DFT results

r2SCAN+rVV10 with HSE06 band edges gives an antifluorite potassium telluride (111)/hexagonal sodium phosphide (10-10) stack a valence band offset (film relative to the substrate) of -1.08 eV and a conduction band offset (film relative to the substrate) of 0.546 eV.
r2SCAN+rVV10 predicts that orthorhombic Cu3Sn(100) covered by fcc rhodium(111) has a work of separation W_sep of 4.09 J m⁻², a shortest nearest-neighbor distance across the interface of 2.64 Å and a contact potential difference of 0.409 eV.
r2SCAN+rVV10 with HSE06 band edges predicts that monoclinic vanadium pentoxide (001) covered by rhombohedral antimony(01-15) (remark: this method failed a lab check: a barrier's change between two metals on one substrate) has an electron injection barrier of 0.363 eV and a hole injection barrier of 2.47 eV.
r2SCAN+rVV10 gives orthorhombic Sr2SnS4(010) covered by cubic strontium chloride (110) a work of separation W_sep of 0.512 J m⁻², a shortest nearest-neighbor distance across the interface of 2.90 Å and an interfacial dipole of -0.680 eV.
r2SCAN+rVV10 with HSE06 band edges gives monolayer Mo0.75W0.25Se2 stacked on monolayer molybdenum ditelluride a conduction band offset (top layer relative to the bottom layer) of -0.0283 eV.
r2SCAN+rVV10 predicts that I4/mmm Ba4As2O(001) on F-43m InAs(110) has a work of separation W_sep of 0.647 J m⁻², a shortest nearest-neighbor distance across the interface of 2.56 Å and an interfacial dipole of -1.46 eV.
r2SCAN meta-GGA predicts that SiN2 (Pa-3, #205) has a shear modulus μ of 369 GPa and a Young's modulus E of 820 GPa.
r2SCAN+rVV10 predicts that La3S4Br (Pnma, #62) has an E_f of -2.47 eV/atom.
r2SCAN meta-GGA gives palladium monosilicide/germanium(111) an interface energy of 0.615 J m⁻².
r2SCAN+rVV10 gives α-Li3N(10-10) covered by cubic TiW(110) [bcc (110)] a shortest nearest-neighbor distance across the interface of 1.97 Å and an interfacial dipole of 3.24 eV.
r2SCAN+rVV10 predicts that cubic silicon(111) covered by tetragonal lutetium phosphate (100) has a shortest nearest-neighbor distance across the interface of 1.89 Å.
r2SCAN+rVV10 predicts that orthorhombic cobalt digermanide (201) covered by C15 NdPt2(110) has a work of separation W_sep of 2.89 J m⁻², a shortest nearest-neighbor distance across the interface of 2.50 Å and a contact potential difference of -1.07 eV.